## wurtzite aluminum nitride, complex of yttrium incorporated on the aluminum sublattice and calcium incorporated on the aluminum sublattice, charge +1, spin 1, about Cs symmetry, nucleus: Al with 4 N at 1.86 to 1.90 Å, 1.9 Å from the atom with the most spin, mean of 2 alike
PBEsol on HSE06 geometries results
quadrupole coupling constant CQ(²⁷Al): 5.17 MHz
net unpaired spin inside the atomic Voronoi polyhedron: -0.001 electrons

## sapphire (alumina), complex of germanium incorporated on the aluminum sublattice and germanium incorporated on the aluminum sublattice, charge +1, spin 1/2, about C3 symmetry, nucleus: Al with 6 O at 1.83 to 2.01 Å, 3.7 Å from the atom with the most spin, mean of 3 alike
HSE results
remark: this charge is never the stable one
quadrupole coupling constant CQ(²⁷Al): 2.69 MHz
quadrupole asymmetry parameter: 0.57
net unpaired spin inside the atomic Voronoi polyhedron: 0.002 electrons
l = 0 projected spin population in the atom's PAW sphere: 0.001 electrons
local p-channel spin population (PAW-sphere projection): 0.001 electrons
Nd↑ − Nd↓ in the atom's PAW sphere: 0.001 electrons